1. CsKHfSe3 in C2/c: r²SCAN+rVV10 nearest neighbours (Hf–Se) 2.48 Å, nearest neighbours (K–Se) 3.12 Å, nearest neighbours (Cs–Se) 3.64 Å